Formula & Space group & Case & Functional & Theoretical least direct gap by G0W0, before the exciton [eV] \\
\hline
MoO3 (molybdenum trioxide) & #26 & gap: G0W0 & G0W0 from r2SCAN & 3.59 \\
KMoF7 & #146 & gap: G0W0 & G0W0 from r2SCAN & 7.09 \\